TiPd₄Ni₃Ge₄ in P4̄2m, no. 111, (001)-oriented surface, 6.4 Å thick film; HISS; average DOS within approximately ±0.2 eV of the Fermi level 0.277 states/eV per atom; spin polarisation near the Fermi level -26.85 %; largest atomic spin magnetic moment 0.685 Bohr magnetons
Pt₂NiAg in R3̄m, no. 166, (112̄0)-oriented surface, 8.2 Å thick film; r²SCAN+rVV10; average DOS within approximately ±0.2 eV of the Fermi level 0.678 states/eV per atom; spin polarisation near the Fermi level -53.38 %; largest atomic spin magnetic moment 1.216 Bohr magnetons
MgYTl in P-62m, (10-10) surface, 6.5 Å film; vdW-DF-C09; average DOS within approximately ±0.2 eV of the Fermi level 1.094 states/eV per atom
SrAl in R3̄m, no. 166, (112̄0)-oriented surface, 6.7 Å thick film; r²SCAN+rVV10; average DOS within approximately ±0.2 eV of the Fermi level 0.771 states/eV per atom
Sn₂HgBi₂ in P4/mbm, no. 127, (100)-oriented surface, 12.9 Å thick film; vdW-DF-cx; average DOS within approximately ±0.2 eV of the Fermi level 0.373 states/eV per atom
NiAgCu2 in R3m; HISS; average DOS within approximately ±0.2 eV of the Fermi level 0.229 states/eV per atom; spin polarisation near the Fermi level -10.75 %
Ni₅Ga₆ in Immm, no. 71, (001)-oriented surface, 5.9 Å thick film; vdW-DF-C09; average DOS within approximately ±0.2 eV of the Fermi level 0.579 states/eV per atom
Fe₂Co₃, (0001) film, ~10 Å thick ({111} of the parent cubic lattice), outermost Fe replaced by Mn; PBEsol+SOC (remark: doubtful); average DOS within approximately ±0.2 eV of the Fermi level 1.663 states/eV per atom; largest atomic spin magnetic moment 1.377 Bohr magnetons; largest absolute orbital contribution to an atom's magnetic moment 0.067 Bohr magnetons
MoAl4 in I4/m, (100) surface, 13.1 Å film; DFT (PBEsol); average DOS within approximately ±0.2 eV of the Fermi level 0.539 states/eV per atom
TaCu₂Al in P4/mmm, no. 123, (110)-oriented surface, 6.1 Å thick film; TM (remark: doubtful); average DOS within approximately ±0.2 eV of the Fermi level 0.646 states/eV per atom
Ta₂NbMo₃ in P4/mmm, no. 123, (110)-oriented surface, 4.5 Å thick film; HISS; average DOS within approximately ±0.2 eV of the Fermi level 0.846 states/eV per atom
LuSn₂ in Cmcm, no. 63; BEEF-vdW; average DOS within approximately ±0.2 eV of the Fermi level 0.421 states/eV per atom
Au₂Cu₈Si in C2/m, no. 12, (100)-oriented surface, 19.0 Å thick film; r²SCAN+SOC (remark: doubtful); average DOS within approximately ±0.2 eV of the Fermi level 0.293 states/eV per atom
PdAl3 in Pnma, (100) surface, 10.1 Å film; DFT-LDA (remark: doubtful: the cells may differ in a second way, such as a distortion that only some of them made, so their differences needn't come from the stated change); average DOS within approximately ±0.2 eV of the Fermi level 0.334 states/eV per atom
Co₂Cu₂Al in I4/mmm, no. 139, (001)-oriented surface, 14.2 Å thick film; DFT (PBEsol); average DOS within approximately ±0.2 eV of the Fermi level 1.118 states/eV per atom; spin polarisation near the Fermi level -67.25 %; largest atomic spin magnetic moment 0.790 Bohr magnetons; MAE (positive for easy axis) -0.124 meV atom⁻¹; magnetocrystalline anisotropy energy per unit film area (positive for an easy axis) -2.527 mJ/m²; orbital moment m_orb of the most strongly magnetic element 0.027 Bohr magnetons
CoNi₂ in P3̄m1, no. 164, (0001)-oriented surface, 6.0 Å thick film; DFT (PBEsol); average DOS within approximately ±0.2 eV of the Fermi level 1.393 states/eV per atom; spin polarisation near the Fermi level -77.84 %; largest atomic spin magnetic moment 1.787 Bohr magnetons
NaRuPb2O6 in P21/c, (001) surface, 12.1 Å film; hybrid DFT (HSE06); average DOS within approximately ±0.2 eV of the Fermi level 0.082 states/eV per atom; spin polarisation near the Fermi level -7.34 %; largest atomic spin magnetic moment 1.398 Bohr magnetons
Ti₃Ag in P4/nmm, no. 129, (100)-oriented surface, 7.2 Å thick film; DFT (r2SCAN) (remark: doubtful: the cells may differ in a second way, such as a distortion that only some of them made, so their differences needn't come from the stated change); average DOS within approximately ±0.2 eV of the Fermi level 0.969 states/eV per atom
Mg₃Rh₂Zn₄ in C2/m, no. 12, (100)-oriented surface, 4.2 Å thick film; BLYP; average DOS within approximately ±0.2 eV of the Fermi level 0.492 states/eV per atom
LaTi₂Ga₄ in I4/mmm, no. 139; DFT (PBEsol); average DOS within approximately ±0.2 eV of the Fermi level 0.869 states/eV per atom
ScRuNiZn in F4̄3m, no. 216; HISS; average DOS within approximately ±0.2 eV of the Fermi level 0.370 states/eV per atom; avg. Fermi velocity vF 7.458 10⁵ m/s
MnP-type RhSb, (001)-oriented surface, 9.5 Å thick film; DFT-LDA; average DOS within approximately ±0.2 eV of the Fermi level 0.447 states/eV per atom
HfV2P in Cmcm, (110) surface, 12.6 Å film; hybrid DFT (HSE06); average DOS within approximately ±0.2 eV of the Fermi level 0.412 states/eV per atom
CaPtAl in Pbcm, no. 57, (010)-oriented surface, 11.3 Å thick film; hybrid DFT (HSE06) (remark: doubtful); average DOS within approximately ±0.2 eV of the Fermi level 0.334 states/eV per atom
Ca₂AgIn, (100) film, ~10 Å thick ({110} of the parent cubic lattice), outermost Ca replaced by Sr; AM05 (remark: doubtful); average DOS within approximately ±0.2 eV of the Fermi level 0.657 states/eV per atom
Mo₂Rh₂Pt₅ in C2/m, no. 12; DFT (PBEsol); average DOS within approximately ±0.2 eV of the Fermi level 0.866 states/eV per atom; Voigt–Reuss–Hill shear modulus 139.0 GPa; E_Hill 360.9 GPa; Hill-averaged Poisson ratio 0.298; speed of sound (longitudinal, polycrystalline) 5.281 km s⁻¹; speed of sound (shear waves, polycrystal) 2.831 km s⁻¹
Sc₄Pd₂CuIn in R3̄m, no. 166; DFT (r2SCAN); average DOS within approximately ±0.2 eV of the Fermi level 0.584 states/eV per atom
In2GaNSb2 in P3m1; vdW-DF-cx; average DOS within approximately ±0.2 eV of the Fermi level 0.220 states/eV per atom
vanadium monoboride (VB) in Pnma, no. 62, (001)-oriented surface, 6.4 Å thick film; DFT (PBEsol); average DOS within approximately ±0.2 eV of the Fermi level 0.756 states/eV per atom
NbRhNi₂ in Pmmn, no. 59, (100)-oriented surface, 8.5 Å thick film; hybrid DFT (HSE06); average DOS within approximately ±0.2 eV of the Fermi level 0.502 states/eV per atom
La₃Pt₂Si₄ in C2/m, no. 12, (110)-oriented surface, 7.8 Å thick film; DFT (r2SCAN); average DOS within approximately ±0.2 eV of the Fermi level 0.578 states/eV per atom
Ni₂AgIn₂, (0001) film, ~10 Å thick, indexed on the ordered crystal's axes, outermost In replaced by Bi; optPBE-vdW; average DOS within approximately ±0.2 eV of the Fermi level 0.525 states/eV per atom